Compound, Symmetry, System, Functional, Mean outward shift of the defect site's first shell of neighbours [Å], Largest shift of a host atom [Å]
HfPtS2Se2, Pm, "neutral Hf vacancy, 24-atom cell", r2SCAN+D3(BJ), -0.015, 0.328